crystal & space group & case & method & result \\
\hline
In2Se & P-3m1 & (11-20) surface, 8.1 Å film & rMS-RPBEl & density of states within about 0.2 eV of the Fermi level 0.062 states/eV per atom \\
YHf$_5$N$_6$ & No. 12 & (010) slab, 4.8 Å thick layer & DFT (r2SCAN) & density of states within about 0.2 eV of the Fermi level 0.621 states/eV per atom \\
AuCu2Sn4 & - & (0001) film, about 9 Å thick (on the ordered crystal's own axes), with Pb for the outermost Sn & DFT (r2SCAN) & density of states within about 0.2 eV of the Fermi level 0.422 states/eV per atom \\
CoNi$_2$Sn$_4$ & No. 12 & (110) slab, 3.8 Å thick layer & hybrid DFT (HSE06) & density of states within about 0.2 eV of the Fermi level 0.360 states/eV per atom; spin polarisation near the Fermi level -9.47 %; largest spin moment on one atom 2.024 μB \\
Ti$_3$MoC$_4$ & No. 139 & (100) slab, 6.4 Å thick layer & DFT (PBEsol) & density of states within about 0.2 eV of the Fermi level 0.209 states/eV per atom \\
Ru$_3$Ir & No. 194 & - & DFT (LDA) & density of states within about 0.2 eV of the Fermi level 0.866 states/eV per atom \\
LaZn$_2$GaGe & No. 44 & (010) slab, 4.3 Å thick layer & DFT (r2SCAN) & density of states within about 0.2 eV of the Fermi level 0.926 states/eV per atom \\
C40 TiSi2 & P6222 & (11-20) surface, 8.6 Å film & DFT (LDA) & density of states within about 0.2 eV of the Fermi level 0.566 states/eV per atom \\